Simulation summary

formula; symmetry; case; theory; remark; result
amorphous InGaZnO_x (In/Ga/Zn molar ratio 3/1/1); -; "O atom (bonded to 2 In and 1 Zn; 3.13 Å from the defect) at interstitial H (charge -1; as H on metal; nearest metals In at 1.9 Å, In at 1.9 Å, Ga at 3.2 Å, Ga at 3.3 Å and Ga at 3.3 Å)"; HSE06 on r2SCAN geometries; "such values missed their lab check; a learned potential made the glass; usually not the lowest form at this charge"; ¹⁷O quadrupole coupling C_Q (eQV_zz/h) 5.24 MHz
amorphous InGaZnO_x (In/Ga/Zn molar ratio 5/1/6); -; "O atom (of a hydroxyl; neighbours Zn at 2.04 Å (which has 4 O), Ga at 2.15 Å (5 O), In at 2.31 Å (5 O); H at 0.967 Å; 0.97 Å from the defect) at interstitial H (charge -1; as a hydroxyl; nearest metals Zn at 2.5 Å, Zn at 2.6 Å, Ga at 2.7 Å, In at 2.7 Å and In at 2.8 Å)"; HSE06 on r2SCAN geometries; "such values missed their lab check; a learned potential made the glass; it may ionize in a larger cell; metals trap two of the electrons, and in HSE06 such forms are almost never as stable as charge +1; includes a lasting rearrangement of the glass"; "¹⁷O quadrupole coupling C_Q (eQV_zz/h) -6.59 MHz; EFG asymmetry parameter η 0.43"
Ga3AlP4; P-43m; Ta on Ga's site, an ordered alloy; DD-RSH-CAM; -; "ZPL (e⁻ capture at q = +1) 1.33 eV; Franck-Condon shift d_FC for capture of an electron by a center of charge +1 0.12 eV; photoluminescence peak energy for radiative recombination of a conduction-band electron with the defect in charge state +1 1.20 eV; full width at half maximum of the emission band at 300 K for electron capture at charge +1 0.19 eV"
reaction of the HF2⁻ anion with AlCl2(H2O)–NHAl(OH)2(H2O) (model compound for AlN) that cleaves the Al–N linkage in water; -; 3 additional explicit H₂O, etchant at 1 mol L⁻¹, path starting with binding of the new group at the metal center; PBE0-D3(BJ)/SMD//B3LYP-D4; "this method missed its lab check; includes the metal's uptake of water; the metal may hold too few waters; forms with a further bridge, which can be much lower, were left out"; "free energy of the pre-reaction complex with respect to the isolated reactants at 25 °C -11.6 kJ mol⁻¹; G(TS1) − G(separated reactants) for Al–F formation at 25 °C 15.1 kJ mol⁻¹; relative Gibbs energy of intermediate 1 (bond intact, new group other than H2O on the metal center, 25 °C, separated reactants = 0) -31.4 kJ mol⁻¹; ΔG‡ of TS2 measured from the separated reactants at 25 °C (Al–F formation with 2 H transfers) -14.4 kJ mol⁻¹; ΔG(separated reactants → Int2) at 25 °C, with the bond still intact and a new ligand other than water on the metal -66.5 kJ mol⁻¹; TS3 free energy vs. free reactants (Al-N bond rupture, 25 °C) -2.7 kJ mol⁻¹"
orthorhombic titanium disilicide; Cmcm; P bound to the Si vacancy, energetically most favorable Si site, P adjacent to 2 Si and 6 Ti; DFT-r2SCAN; "not checked against measurements; the lowest interstitial has a host atom off its site, which may take a high barrier to reach; in the undisturbed crystal it would dissolve less, bind to vacancies more strongly and perhaps move faster"; "binding energy E_b between the vacancy and the P interstitial (zero-point vibrations omitted, positive if binding is favourable) 5.22 eV; binding energy E_b between the vacancy and the P interstitial (zero-point vibrations included, positive if binding is favourable) 5.21 eV"
Nb2O5 (amorphous); -; one H2O molecule, at rest in the lowest-energy site of one cell, centered 2.37 Å from the nearest atom of the pristine glass, shortest contact H–O 1.82 Å; r2SCAN+rVV10; "a learned potential made the glass; for the intact gas, which may also react with the glass"; "overall charge on the molecule by Bader partitioning 0.06 e; maximum bond length in the molecule 0.987 Å; maximum displacement d_max of any glass atom 0.18 Å; glass strain energy 0.49 eV"
hydroxylated monoclinic-phase ZrO2(001) at 7.5 bridging OH per nm²; -; reaction O-H* + ZnEt2 → O-ZnEt* + C2H6 (first ligand exchange), A_cell = 1.07 nm²; transition-state theory on r2SCAN+rVV10; this method missed its lab check on barriers; "log10 surface reaction rate constant (s⁻¹, from the adsorbed state, 100 °C) 6.5; log10 surface reaction rate constant (s⁻¹, from the adsorbed state, 200 °C) 7.8; log10 surface reaction rate constant (s⁻¹, from the adsorbed state, 300 °C) 8.6; log10 surface reaction rate constant (s⁻¹, from the adsorbed state, 400 °C) 9.2"
ferroelectric orthorhombic hafnium oxide; -; carbon-nitrogen pair (C_O–N_O), charge +3, at a 3-fold site of O, C1 symmetry, local vibrational mode: the highest of 2, shared by the defect's C and N; DFT-r2SCAN; the structure may be metastable in r2SCAN; "fractional contribution of the defect's carbon atom to the kinetic energy of the mode 0.56; fractional contribution of the defect's nitrogen atom to the kinetic energy of the mode 0.43"
Al2O3/GaAs(001) stack (Ga-terminated substrate); -; "Ga dangling bond (backed by two As and one O) with Mg in place of the Ga (charge +2; 0.2 Å into the amorphous Al2O3 from the interface; nearest its centre are Mg at 0.0 Å, O at 1.9 Å and O at 2.0 Å) in a stack"; PBEsol on HSE06 geometries; "atoms' shifts narrowly missed their lab check; one small model of the interface; includes a wider rearrangement of the stack; atoms move off their sites; the defect has rebonded away from its first site"; "Al 2p ΔBE due to the defect (initial state, single atom, r = 3.1 Å from the defect centre) 0.95 eV; Al 2p ΔBE due to the defect (initial state, single atom, r = 3.3 Å from the defect centre) 1.35 eV; Ga 2p ΔBE due to the defect (initial state, single atom, r = 3.4 Å from the defect centre) 0.29 eV; Al 2p ΔBE due to the defect (initial state, single atom, r = 3.5 Å from the defect centre) 0.33 eV; O 1s ΔBE due to the defect (initial state, single atom, r = 3.5 Å from the defect centre) 0.72 eV; O 1s ΔBE due to the defect (initial state, single atom, r = 3.6 Å from the defect centre) 0.55 eV"
gas-phase dissociation YCl2(SMe)⁺ → YCl2 + SMe⁺ (rearranged); -; -; ωB97M-V//ωB97X-D3(BJ); not checked against measurements; ΔE_diss(0 K) 2.98 eV
oxidative addition of Si2H6 to Rh(C2H4)2(acac) in the gas phase, giving Rh(C2H4)2(SiH3)2(acac); -; acac: acetylacetonate; transition-state theory with Eckart tunneling on PW6B95-D3(BJ)//ωB97X-D3(BJ); "the same calculation in ωB97M-V missed its lab check on rates; may be far slower at low pressure"; "log10 of the bimolecular rate constant in cm³/(molecule·s) at 100 °C (high-pressure limit) -21.7; log10 of the bimolecular rate constant in cm³/(molecule·s) at 200 °C (high-pressure limit) -20.3; log10 of the bimolecular rate constant in cm³/(molecule·s) at 300 °C (high-pressure limit) -19.3; log10 of the bimolecular rate constant in cm³/(molecule·s) at 400 °C (high-pressure limit) -18.6"
monoclinic gallium oxide; -; carbon-silicon pair (C_O–Si_Ga), charge -1, at a 4-fold site of O and a 4-fold site of Ga, Cs symmetry, local vibrational mode: the highest of 2, shared by the defect's C and Si; DFT-r2SCAN; its lab check passed, but had no case like this; "harmonic frequency ω 1010 cm^-1; harmonic frequency with the defect's ²⁸Si replaced by ³⁰Si 1005 cm^-1; harmonic vibrational wavenumber after ¹²C → ¹³C isotopic substitution of the defect's C 979 cm^-1"